DFT results

| formula | case | functional | density of states within about 0.2 eV of the Fermi level [states/eV per atom] |
|---|---|---|---|
| MgNi$_{2}$Zr | (010) thin film, thickness: approx. 10 Å, indexing: ordered cell | GGA-PBEsol | 0.815 |